formula	case	functional	average length of the bonds formed by Zr within a ferroelectric domain [Å]	mean bond distance around Zr atoms at the domain wall [Å]	mean bond length lav of Zr at the top of the barrier to domain-wall motion [Å]
180° domain wall on the (100) plane of Pca2_1 ZrO2	with the tetragonal pattern kept and the polar layers in register, at -1% biaxial strain across the polar axis	r²SCAN+rVV10	2.151	2.147	2.156